Simulation summary

1. Ag2ZnSiO4 (#82), positive charge carriers (holes): r2SCAN + spin-orbit coupling (remark: The undoped crystal's own electrons and holes change the coefficient by 10 μV/K or more up to 10¹⁸ per cm³ at 600 K and up to 10¹⁹ at 900 K, and the second set's often at heavier doping and lower temperature too. Those values, of which some even have their sign reversed, hang on the gap, and on giving electrons and holes the same relaxation time. r2SCAN usually makes a gap too narrow. HSE06 gives these bands a gap of 2.06 eV) S (900 K, doping 1e+18 cm⁻³) -358 μV/K, S (900 K, doping 1e+19 cm⁻³) 374 μV/K, S (900 K, doping 1e+20 cm⁻³) 470 μV/K, S (900 K, doping 1e+21 cm⁻³) 276 μV/K
2. BaTeSe (#44), conduction-band electrons: HSE06 + spin-orbit coupling S (900 K, doping 1e+18 cm⁻³) -13 μV/K, S (900 K, doping 1e+19 cm⁻³) -13 μV/K, S (900 K, doping 1e+20 cm⁻³) -12 μV/K, S (900 K, doping 1e+21 cm⁻³) -2 μV/K
3. SrZnAs2O7 (#14), conduction-band electrons: r2SCAN + spin-orbit coupling S (900 K, doping 1e+18 cm⁻³) -533 μV/K, S (900 K, doping 1e+19 cm⁻³) -336 μV/K, S (900 K, doping 1e+20 cm⁻³) -155 μV/K
4. Ca2Ti2SnO8 (C2/m), electrons: HSE06 + spin-orbit coupling S (900 K, doping 1e+18 cm⁻³) -787 μV/K, S (900 K, doping 1e+19 cm⁻³) -589 μV/K, S (900 K, doping 1e+20 cm⁻³) -390 μV/K, S (900 K, doping 1e+21 cm⁻³) -192 μV/K